Computed values

- reaction TiHCpCl2* → TiCpCl2* + H* on Al-terminated Al3Ti(110): rev-vdW-DF2 length of the breaking Ti-H bond in the transition state 2.50 Å, imaginary frequency of the transition state (magnitude, rigid slab) 410 cm⁻¹, q_ads(TS), net Bader charge -1.47 e, ZPE correction to E_a,fwd -0.07 eV
- As-site-doped GaAs (F-43m) with 6.9×10²⁰ Te atoms per cm³ (3.12% of that sublattice), host at its undoped r2SCAN lattice constants, with an ordered array of neutral impurities: r²SCAN (remark: the same calculation in HSE06 missed its lab check) spin-orbit correction to the optical effective mass m*_opt in a rigid-band model of the pristine host at equal electron density 0.0 %